| compound | space group | case | functional | remark | result |
|---|---|---|---|---|---|
| B2 NiAl | - | Hf on the Ni site | RPBE | not checked against measurements | elastic dipole P, with P_ij = P δ_ij (positive for expansion of the host) 15.7 eV |
| β-Si3N4 | No. 176 | interstitial C atom, charge +4, atom: N with 1 C at 1.33 Å and 2 Si at 1.77 Å, 1.3 Å from the defect | r²SCAN ΔSCF | such values missed their lab check | initial-state term of ΔE_B(N 1s) (defective minus perfect crystal, same site) 4.42 eV |
| Si(100)-2×1:Cl, with a single Cl on every dimer atom | - | PCl3 adsorbed, 1.18 nm² cell, gas at 10 Pa | transition-state theory on rev-vdW-DF2//r²SCAN+rVV10 | not checked against measurements | log10 of the fractional coverage of physisorbed or chemisorbed intact molecules in equilibrium with the gas at 250 °C, not counting reactions -10.0 |
| amorphous indium gallium zinc oxide with an atomic ratio of In:Ga:Zn = 10:1:1 | - | In atom (with a share of the trapped electrons; neighbours O at 2.16, 2.17, 2.18, 2.23 and 2.33 Å; nearest metal In at 3.15 Å; 2.03 Å from the defect) at an O vacancy (charge 0; the missing O was bonded to 3 In; nearest metals In at 1.9 Å, In at 2.0 Å, In at 2.3 Å, In at 3.5 Å and In at 3.8 Å) | HSE06 ΔSCF on r²SCAN geometries | not checked against measurements; a learned potential made the glass; it may ionize in a larger cell | In 3d XPS binding energy shift vs. the mean over In atoms in the defect-free film -0.47 eV |
| Al at the (11-22)[1-100] symmetric tilt grain boundary in hcp Ru | - | substituting on the most compressed Ru site, one solute atom per 0.95 nm² | r2SCAN meta-GGA | this method missed its lab check | energy change on moving the solute from a substitutional site in bulk Ru to the segregation site -0.12 eV |
| (101) surface of α-cristobalite SiO2 with a single-silanol density of 4.9 nm⁻² | - | C atom (in C4H14HfN3; bonded to 3 H and N; one of 4 alike) of the adsorbed product of the step O-Hf(C5H5)(NMe2)2* + NH3 → O-Hf(NH2)(NMe2)2* + CpH (earlier: HfCp(NMe2)3 binds at O-H and loses NMe2 as HNMe2), coverage 0.61 per nm² | r²SCAN ΔSCF on r²SCAN+rVV10 geometries | not checked against measurements; the product may have lower forms | C 1s core-level shift (CLS) from the C site with 3 H and one N as bonded neighbors in gas-phase Hf(C5H5)(NMe2)3 0.09 eV; C 1s core-level shift in the initial-state approximation, referenced to C bonded to 3 H and N in gaseous tris(dimethylamido)cyclopentadienylhafnium 0.41 eV; relaxation contribution to the C 1s XPS chemical shift relative to carbon bonded to 3 H and one N in gas-phase tris(dimethylamido)cyclopentadienylhafnium -0.32 eV |
| Al | No. 225 | substitutional Li on the Al site at the maximum of the generalized stacking fault energy (GSFE) curve for 1/6[11-2] slip on the (111) plane | r2SCAN meta-GGA | not checked against measurements | E_seg at the site nearest the fault plane, negative for binding -0.029 eV; change in fault energy per 1% of sites, estimated for a dilute random solid solution -1.4 mJ/m² |
| monoclinic ZrO2 | - | interstitial K atom, with the pure elements as reservoirs | HSE06 hybrid DFT | a lower state may be missing; not checked against measurements | formation energy with the Fermi level at midgap 3.94 eV; lowest-formation-energy charge state at midgap 1 e; formation energy E_f of the defect with charge +1 for a Fermi level at the top of the valence band 1.31 eV; formation energy E_f of the defect with charge 0 for a Fermi level at the top of the valence band 6.17 eV |